Simulation summary

θ-CuGa2, zinc-for-copper substitution, substituted fraction x = 1/8; OFR2; density of electronic states g(E) within roughly 0.4 eV on either side of the Fermi level 0.266 states/eV per atom
Ba2TiRuO6 in P4/mmm, neutral ruthenium vacancy defect, supercell of 40 atoms; r2SCAN meta-GGA; density of electronic states g(E) within roughly 0.4 eV on either side of the Fermi level 0.386 states/eV per atom
SrPtPd2As in C2/m, lanthanum-for-strontium substitution, substituted fraction x = 1/6; HSE06 hybrid DFT; density of electronic states g(E) within roughly 0.4 eV on either side of the Fermi level 0.357 states/eV per atom
Sr3Al2SnGe in Imm2, neutral germanium-on-aluminum antisite defect (next to 1 Al and 2 Ge), supercell of 35 atoms; HSE06 hybrid DFT; density of electronic states g(E) within roughly 0.4 eV on either side of the Fermi level 0.268 states/eV per atom
A15 V3Pt in Pm-3n, Sb substituting for Pt, 1 in 8; vdW-DF3-opt2; density of electronic states g(E) within roughly 0.4 eV on either side of the Fermi level 1.155 states/eV per atom
Ca3Pt7Zn2 in C2/m; HISS; density of electronic states g(E) within roughly 0.4 eV on either side of the Fermi level 0.366 states/eV per atom
MgPt5P in P4/mmm, arsenic-for-phosphorus substitution, substituted fraction x = 1/4; LAK; density of electronic states g(E) within roughly 0.4 eV on either side of the Fermi level 0.386 states/eV per atom
CuInSn in F-43m, gallium-for-indium substitution, 25% Ga doping; AM05 (remark: doubtful); density of electronic states g(E) within roughly 0.4 eV on either side of the Fermi level 0.334 states/eV per atom